DFT results

BH2OC(CH3)(CHC(CH3)(O)) adsorbed on Rh(211) was studied in r2SCAN+rVV10//rev-vdW-DF2 (remark: the same calculation in rev-vdW-DF2 missed its lab check on binding energies; some starts fell apart, so it may be short-lived; the slab's lower magnetic state isn't used), where its ΔG_ads (harmonic approximation, 200 °C, 10 Pa) equals -1.92 eV, its ΔG_ads (harmonic approximation, 300 °C, 10 Pa) equals -1.62 eV and its ΔG_ads (harmonic approximation, 400 °C, 10 Pa) equals -1.32 eV.

Within DFT-HSE06, near-interface V_O in a Hf₀.₅Zr₀.₅O₂/SiO₂/Si(001) heterostructure (0.1 Å into the amorphous SiO2 from interface 3, the second interface of SiO2 with Hf0.5Zr0.5O2, at a site bonded to 2 Hf + 1 Zr) (remark: one site in one model; shallow levels aren't counted) is found to have a preferred charge state for a Fermi level at the Si valence-band edge of 1 e and a stable charge state with the Fermi level at the conduction band minimum of Si of 0.00 e.

Within vdW-DF2, CH₂ adsorbed on the Ru(0001)(2×2)-O surface with O in hcp hollows at 1/4 ML (adsorbed without dissociation, 0.99/nm²) (remark: not checked against measurements) is found to have an adsorbate binding energy Eb (more negative = stronger binding) of -3.50 eV.

Within PBEsol on r2SCAN geometries, Cu solute in zirconium carbide ZrC (space group #225) (rich limits from the elemental reference phases or the onset of spontaneous vacancy formation, neglecting secondary compound phases) (remark: the same calculation in r2SCAN missed its lab check; this route is in doubt) is found to have a Q (V_Zr mechanism, equilibrium, Zr-rich, from the most stable site) of 12.50 eV and an activation energy for Zr-vacancy-mediated diffusion at equilibrium under C-rich conditions, referenced to the most stable site of 9.59 eV.